Calculated properties

Compound & Symmetry & Method & Result \\
\hline
MoInF$_{6}$ & Fm$\bar{3}$m, no. 225 & HSE06 hybrid DFT & calculated direct band gap 3.07 eV \\
K$_{2}$MnSe$_{2}$O$_{6}$ & R$\bar{3}$m, no. 166 & r2SCAN+U & effective mass of conduction electrons within the a–b plane 2.0 m_0; m$_{e}$* along c 19 m_0 \\
Ba2RhPd3Bi4 & P-4m2 & r2SCAN+rVV10 & volume-normalized absorption cross section of a small nanosphere in water (400–700 nm) 25 μm²/μm³; volume-normalized absorption cross section of a small nanosphere in water (700–1350 nm) 7.7 μm²/μm³ \\
Al$_{3}$Ti$_{2}$ & P4/m, no. 83 & r2SCAN meta-GGA & average net Bader charge per Ti atom 0.82 e; average net Bader charge per Al atom -0.55 e \\
Ba2In2Bi5 & P4/mmm & r2SCAN+rVV10 & shear modulus 9.2 GPa; E 25.7 GPa; Poisson's ratio (μ) 0.40; theoretical density 8.51 g/cm³; bulk modulus (K) 42.2 GPa; universal elastic anisotropy index 3.7 \\
Zn$_{4}$Pd$_{3}$Sc$_{2}$ & C2/m, no. 12 & r2SCAN meta-GGA & shear modulus 40.8 GPa; E 110 GPa; Poisson's ratio (μ) 0.35; theoretical density 7.96 g/cm³; bulk modulus (K) 119 GPa; universal elastic anisotropy index 1.9 \\
Cs2SnS4 & C2/m & r2SCAN+rVV10 & splitting of the top two valence bands 0.36 eV \\
GaPt$_{2}$La$_{2}$ & C2/c, no. 15 & r2SCAN meta-GGA & formation energy per atom -1.1 eV/atom \\